* a single Ag adatom on bare wurtzite ZnO(10-10): PBEsol (remark: the same calculation in r2SCAN+rVV10 missed its lab check on metal adatoms) atomic adsorption energy with respect to the isolated atom (negative means binding) -1.188 eV
* a single In adatom on Mg(0001): PBEsol (remark: the same calculation in r2SCAN+rVV10 missed its lab check on metal adatoms) atomic adsorption energy with respect to the isolated atom (negative means binding) -2.136 eV